Computed values

Compound	Symmetry	Case	Theory	Remark	Result
Si-Si bond cleavage by aqueous HF in the Si(OH)₃-Si(SiH₃)(GeH₃)₂ cluster model of SiGe	-	with 3 extra explicit water molecules and 1 M etchant, via an associative route	ωB97M-V/SMD//B3LYP-D4	this method missed its lab check	E_elec(PC) rel. to isolated reactants -159.8 kJ mol⁻¹
MgO (magnesium oxide)	Fm-3m, #225	B_Mg-Li_Mg complex, charge -1, spin 1/2, about Cs symmetry, nucleus: B with 3 O at 1.51 to 1.58 Å, 1 Li at 2.50 Å and 2 Mg at 2.51 Å, part of the defect and with the most spin	DFT-HSE06	in a test radical the isotropic part was over 25% off the all-electron value	smallest-magnitude principal value of the ¹¹B hyperfine tensor 591 MHz; principal ¹¹B hyperfine coupling constant with the second-largest absolute value 592 MHz; largest-magnitude principal value of A(¹¹B) 705 MHz; core-polarization contribution to the ¹¹B isotropic hyperfine coupling constant -35.6 MHz
ZB indium arsenide	-	Ni_In, charge state 0, 3 unpaired spins	PBEsol (partly with r2SCAN force constants) + T-matrix	not checked against measurements; leaves out scattering by the defect's spin or reorientation; the change in the bonds probably reaches beyond the atoms calculated; from a small supercell, whose images affect the defect strongly; the host's gap nearly or wholly closes in this functional; sensitive to a small gap between the defect's levels	lowest phonon scattering resonance frequency (sharp or broad) from phase-shift analysis 2.1 THz
Ru (ruthenium)	P6₃/mmc, #194	ordered alloy with Cd substituting for 1 of 16 Ru atoms, neutral Ru₁₅Cd supercell, space group P-6m2	RPBE	-	average lattice constant a (per host unit cell) 2.754 angstrom; mean cell parameter c, normalised to the host cell 4.361 angstrom
Ir (iridium)	Fm-3m, #225	brittle cleavage along a (111) sheet of Ga solutes occupying Ir lattice sites, 1 Ga per 4 primitive in-plane unit cells (planar density 3.91 × 10¹⁴ cm⁻²), electrically neutral cell, fracture plane between layers initially 2.22 Å apart	DFT-r2SCAN	-	unrelaxed W_sep at large separation 4.837 J m⁻²
AlN(10-10), with one NH2 on each top Al and one H on each top N	-	reaction N-H* + N-Al(NH2)2* → (N)2Al(NH2)* + NH3 (condensation; following N-H* + AlMe3 → N-AlMe2* + CH4 and then N-AlMe2* + NH3 → N-AlMe(NH2)* + CH4 and then N-AlMe(NH2)* + NH3 → N-Al(NH2)2* + CH4; the grafted Al is bonded to one N and one NH2 of the surface), 0.93 nm² cell	r2SCAN+rVV10	-	vacuum-referenced highest occupied level of the unreacted slab -5.08 eV; vacuum-referenced LUMO level of the slab prior to the reaction -1.01 eV; outward dipole moment of the cell at the transition state relative to the unreacted surface 0.10 e Å
amorphous multicomponent oxide with In, Ga and Zn cations in a mole ratio of 2:1:3	-	O atom (bonded to 3 In and 1 Ga; to 3 In without the defect; 2.71 Å from the defect) at interstitial H (charge +1; as a hydroxyl; nearest metals Zn at 2.3 Å, Ga at 2.5 Å, Ga at 2.6 Å, In at 2.6 Å and In at 2.9 Å)	HSE06 on r2SCAN geometries	such values missed their lab check; a learned potential made the glass	¹⁷O QCC (C_Q) 1.76 MHz
amorphous oxide of Ga and Zn in the atomic ratio 5:1	-	O atom (bonded to 3 Ga; 3.41 Å from the defect) at interstitial H (charge -1; as a hydroxyl; nearest metals Ga at 2.5 Å, Ga at 2.5 Å, Ga at 2.5 Å, Zn at 2.6 Å and Ga at 3.2 Å)	DFT-r2SCAN	not checked against measurements; a learned potential made the glass; metals trap two of the electrons; without the cell's charged background, about 0.2 eV higher per unit of positive charge; with the core hole its sign may differ	initial-state O 1s core-level binding energy shift relative to the O average in the defect-free film -0.15 eV; initial-state O 1s core-level shift (CLS) from the same atom's binding energy in the pristine structure -0.14 eV
amorphous In-Ga-Zn oxide (In:Ga:Zn = 2:1:2)	-	Zn atom (bonded to 4 O at 1.86 to 2.02 Å), defect-free, quenched sample 7	LAK on r2SCAN geometries	such values missed their lab check; a learned potential made the glass	nuclear quadrupole coupling constant C_Q of ⁶⁷Zn 30.1 MHz
SiHCl₂ adsorbate on RuSi(110) in the CsCl structure, terminated by both Ru and Si, carrying 14.4 preadsorbed Si per nm²	-	periodic surface cell of 0.97 square nanometres	rev-vdW-DF2	this method missed its lab check on clean surfaces	formation energy E_f with respect to gaseous HCl, SiH₄ and H₂ -2.18 eV; change in adsorption energy relative to the clean surface (positive = weaker binding) 0.92 eV
reaction MoCp2Cl2* + BH2* → MoCp2Cl* + BH2Cl* on Mo(110)	-	-	harmonic transition-state theory on optB88-vdW//rev-vdW-DF2	the same calculation in rev-vdW-DF2 missed its lab check on barriers; an adsorbate's ring lies on the surface, and has nearly left its metal; further bonds break past the saddle	log10 of the backward rate constant in site⁻¹ s⁻¹ at 300 °C and unit coverages -14.9
hydroxylated β-Ga2O3(010), with 5.8 terminal OH and 5.8 bridging OH per nm²	-	etch step *Ga + *OH + HBr(g) → *Ga-Br + H2O(g) (HBr turning OH into H2O), 1.37 nm² cell	RPBE//r2SCAN+rVV10	not checked against measurements; a better way to the gas may need less	E_des of the gaseous product 0.57 eV
c-silicon	-	Au_Si-Se_Si complex, spin magnetic moments of 2 and 1 μB in charge states +1 and 0, respectively	HISS	the spin is unsure	mass-weighted displacement ΔQ between charge states +1 and 0 2.52 amu^½ Å; peak atomic displacement for the +1/0 charge-state pair 0.13 angstrom
perovskite BaTiO₃ with 2 Ba replaced by Pb in a supercell of 8 formula units	-	one quasi-random realization, no residual stress	DFT-PBEsol	not checked against measurements	total energy minus the combined energy of 0.75 BaTiO₃ and 0.25 PbTiO₃, each in the perovskite structure 12.7 meV per formula unit
gaseous SiF3(SMe)	-	name: trifluoro(methanethiolato)silane	binary-encounter-Bethe (BEB) theory on G0W0 levels//ωB97X-D3(BJ)	not checked against measurements	Maxwellian-averaged ionization rate coefficient at an electron temperature of 2 eV 1.6e-16 m³/s; Maxwellian-averaged ionization rate coefficient at an electron temperature of 3 eV 1.5e-15 m³/s; Maxwellian-averaged ionization rate coefficient at an electron temperature of 5 eV 1.1e-14 m³/s; Maxwellian-averaged ionization rate coefficient at an electron temperature of 10 eV 6.6e-14 m³/s
Al₀.₇₅Sc₀.₂₅N, layered hexagonal, buckling suppressed by constraint, cation-site dopants Ca (2.08%) and Si (2.08%)	-	fully relaxed Al₃₄Sc₁₂SiCaN₄₈ supercell, one special quasi-random structure	DFT (LDA)	the same calculation in HSE06 missed its lab check	calculated energy band gap (counting any defect levels) 1.82 eV
α-cristobalite SiO2(101) with 4.9 single silanols per nm²	-	O atom (in a molecule with no bond to the surface; bonded to C and Si; one of 2 alike) of intact adsorbed (3-aminopropyl)triethoxysilane, coverage 0.61 per nm²	r2SCAN ΔSCF on r2SCAN+rVV10 geometries	not checked against measurements	core-level O 1s binding-energy shift (relative to O bonded to C and Si in gaseous APTES) 0.16 eV
CoSi2	Fm-3m	Sb migration by the interstitial mechanism	DFT-r2SCAN	not checked against measurements; a lower, disordered structure isn't counted	3D migration barrier 2.38 eV; highest saddle-point energy along the Sb diffusion path relative to bulk Sb 6.19 eV
the aqueous cleavage of the Si-O bond of Si(OH)3-OH by OH⁻	-	no further explicit waters, etchant at 1 mol/L, associative path	ωB97M-V/C-PCM//B3LYP-D4	this method missed its lab check; the change with temperature is unreliable; with so few waters the barrier may be far off	log₁₀(k_TST/s⁻¹) per bond (80 °C, [etchant] = 1 M) 5.1
2H-WSe2	P63/mmc	N on Se's site next to a vacancy of Se, 2H polytype, at the measured lattice, charge -1, C1 symmetry, local vibrational mode: the 3rd highest of 4	DFT-HSE06	the ground state's spin is unsure	harmonic frequency 542 1/cm
amorphous oxide of In and Zn in the atomic ratio 1:2	-	O atom (neighbours Zn at 1.93 Å (which has 4 O), Zn at 1.93 Å (4 O), Zn at 1.94 Å (4 O), In at 2.22 Å (6 O)), sample 3, generated by quenching, no defect introduced, smeared by 1 eV, energy axis anchored to the peak position measured for ZnO	r2SCAN with a full core hole	such values missed their lab check; a learned potential made the glass	oxygen K-edge XAS onset (0.25 Mb cross-section threshold) 532.11 eV; O K-edge XAS centroid (528–548 eV) 538.85 eV; energy of the 1st of 5 peaks in the oxygen K-edge X-ray absorption spectrum 534.2 eV; energy position of oxygen K-edge XANES peak 2 of 5 535.8 eV; photon energy at the 3rd of 5 O K-edge absorption maxima 537.6 eV; O K-edge XANES peak energy (peak 4 of 5) 539.3 eV
initially bare amorphous HfO2, then modified (added HF: 2.5 per nm²)	-	recoil ejection of OH from the surface, kick along the outward normal to the group OH as a whole, which has 3 O-Hf bonds to the surface and whose O lies 1.76 Å below the highest atom, 1.19 nm² cell at 0 K	DFT-r2SCAN	a learned potential made the glass	mean length of its O-Hf bonds to the surface before the kick 2.37 angstrom; O-H bond length within the group before the kick 0.97 angstrom; total Bader charge of the group before recoil -0.71 e; Bader charge on the kicked O atom before the kick -1.35 e; average net atomic charge (Bader) per Hf atom bonded to it before the recoil is applied 2.65 e
cubic indium oxide	-	Os_In, charge +3, spin 1, on the In site with 6 O at a mean 2.19 Å, about C2 symmetry, nucleus: In with 6 O at 2.08 to 2.43 Å, 3.43 Å from the atom with the most spin, mean of 2 alike	DD-PBE0 on HSE06 geometries	the isotropic part lacks core polarization	indium-115 isotropic HFC constant 27.8 MHz; axial hyperfine parameter b for indium-115 (with A∥ = a + 2b) 1.54 MHz
an extra Ti atom in hydrogenated amorphous silicon carbonitride (SiCN:H) with 21% H	-	charge 0, mean over cells	r2SCAN+rVV10 on r2SCAN geometries	not checked against measurements; the glass is a bond-switching model; a saddle is unconfirmed; the guest binds to a flaw of the glass in some cells; a lower path may be missing	energy barrier to migrate 10 Å from the most stable site 4.21 eV